Computed values

Crystal & Space group & System & lab value & Functional & Remark & Result \\
\hline
ordered BiSbSe$_{1.5}$Te$_{1.5}$ & R3m & +2% uniaxial strain along [11-20], other dimensions held & - & PET-OMAD-S+D3(BJ) (machine-learned potential) & - & energy relative to the unstrained structure 2.595 meV atom⁻¹; tension-positive uniaxial stress 1.427 GPa \\
ordered Zr$_{0.5}$Ti$_{0.5}$Si & P2$_{1}$/m & -1.5% biaxial strain in the (100) plane & - & DFT (PBEsol) & - & d$_{max}$ from Si to its first coordination shell 2.860 Å; relative change in the (100) interplanar spacing 0.811 % \\
WTiO$_{5}$ & Pmc2$_{1}$ & - & - & LAK & - & CBM effective mass 0.98 mₑ \\
CuInF4 & Cmmm & - & - & DFT (PBEsol) & - & formation energy -1.89 eV/atom \\
cubic perovskite SRO & - & - & - & TPSS & not the ground state; doubtful: it includes the strain energy of another functional's geometry & total-energy difference E − E_C2/m -10.49 meV atom⁻¹ \\
AlTaO4 & Cmc21 & +6.75% shear strain between [001] and [010] & - & r2SCAN meta-GGA & - & ⟨d$_{NN}$⟩ 1.835 Å; shortest bond length from Al to its first coordination sphere 1.779 Å; d$_{max}$ from Al to its first coordination shell 1.993 Å \\
PbCd$_{3}$S$_{3}$Se & P3m1 & - & - & PET-MAD-S 1.6 (machine-learned potential) & - & formation energy -0.71 eV/atom \\
rocksalt silicon carbide & - & - & SiC (phase not stated): formation enthalpy -67 kJ/mol (298 K) & DFT (PBE) & - & formation energy 0.47 eV/atom \\